DFT results

* H_i in amorphous InGaZnO4 with a low mass density of 5.53 g/cm³: HSE06 (relaxed in HSE06) (remark: a learned potential made the glass; not checked against measurements; in r2SCAN it would probably ionise first at some sites) σ(Ea,min) over sites for a single metal-to-metal H hop, q = -1 0.44 eV
* amorphous In-Ga-Zn-O (In:Ga:Zn = 4:2:3), O atom (bonded to 2 In and 2 Zn; 3.43 Å from the defect) at interstitial H (charge -1; as H on metal; nearest metals In at 1.8 Å, Zn at 2.3 Å, In at 2.8 Å, Zn at 3.0 Å and Zn at 3.1 Å): DFT (r2SCAN) (remark: such values missed their lab check; a learned potential made the glass; usually not the lowest form at this charge) ¹⁷O quadrupolar coupling constant C_Q 2.15 MHz, EFG asymmetry parameter η 0.62
* baddeleyite (zirconium(IV) oxide), Cl at the O position (Cl(O)), lowest-energy configuration for each charge state: hybrid DFT (HSE06) (remark: the supercell may bias an open shell's anisotropy; not checked against measurements) (0/-1) charge transition level above the VBM at -1.5% hydrostatic volume change 5.160 eV, (0/-1) charge transition level above the VBM at +1.5% hydrostatic volume change 5.116 eV, CTL (0/-1) referenced to the valence band edge, -2% in-plane biaxial strain on (001) 5.295 eV, CTL (0/-1) referenced to the valence band edge, +2% in-plane biaxial strain on (001) 5.008 eV, thermodynamic transition level ε(0/-1) relative to the valence band maximum, uniaxial stress along [100] giving -1% strain 5.166 eV, thermodynamic transition level ε(0/-1) relative to the valence band maximum, uniaxial stress along [100] giving +1% strain 5.089 eV
* germanium (#227), C_Ge at the 30° Shockley partial, Burgers vector 1/6⟨112⟩, line along ⟨110⟩, glide plane (111), core structure: glide set, with its core atoms paired along the line, one defect per 16.1 Å of line: DFT (r2SCAN) nearest-neighbour distance of C in the bulk, charge state 0 2.1 Å, Lowdin charge of C, bulk defect in charge state 0 -0.61 e, relaxation volume in the bulk, charge state 0 -27.0 Å^3
* reaction of gaseous MoCl4 with 4 SiH3Cl(g) to give solid MoSi2, 2 SiCl4(g) and 6 H2(g): r2SCAN+rVV10//rev-vdW-DF2 (remark: this method missed its lab check, putting depositions too far uphill) electronic energy of reaction -4.50 eV, reaction free energy at 200 °C with each gas at 1 bar -5.56 eV, reaction free energy at 300 °C with each gas at 1 bar -5.74 eV, reaction free energy at 400 °C with each gas at 1 bar -5.93 eV
* elemental silicon (#227), ordered alloy formed by replacing 1 out of every 16 Si atoms with Sb, neutral Si15Sb supercell, space group F-43m, (111)[11-2] shear, all other stress components relaxed: DFT (r2SCAN) (remark: not checked against measurements; another distortion may set in much earlier; earlier instabilities weren't tested) theoretical strength in shear τth (first local maximum of the Cauchy stress) 8.19 GPa, engineering shear strain at peak shear stress 44.2 %, ideal shear strength change (τ_alloy − τ_host)/τ_host -13.4 %
* adsorbate-free Cu(111), surface Cu atom (bonded to 9 Cu, and to I of the adsorbate; level with the adsorbate-free surface's top heavy atom; one of 6 alike) beside reacted I2 (split into 2 × I (on Cu)), adsorption density 1.14 nm⁻²: PBEsol ΔSCF on r2SCAN+rVV10 geometries (remark: its lab check passed, but had no case like this; other products may be lower) Cu 2p3/2 XPS peak position on a Fermi-referenced binding-energy scale calibrated with one measured line 932.70 eV, Cu 2p3/2 binding energy shift relative to the substrate peak -0.11 eV
* gallium monoarsenide (#216), Ga-site Al at the (111) ISF, defect charge of 0: r2SCAN (VASP) relaxation volume far from the fault 0.2 Å^3